Simulation summary

Crystal	Space group	Method	Vibrational free energy (50 K) [meV/atom]	Vibrational free energy (100 K) [meV/atom]	Vibrational free energy (200 K) [meV/atom]	Vibrational free energy (298 K) [meV/atom]	Vibrational free energy (600 K) [meV/atom]	Vibrational free energy (1000 K) [meV/atom]
Cu6TaVS8	P-4m2, #115	r2SCAN meta-GGA	40	37	21	-5	-125	-342